Tl₂CdSnS₄ [I4̄2m, #121] by r2SCAN+rVV10 → net magnetic moment μ 0.00 Bohr magnetons per atom
Fe₂WO₆ [P4₂/mnm, #136] by r2SCAN → net magnetic moment μ 0.00 Bohr magnetons per atom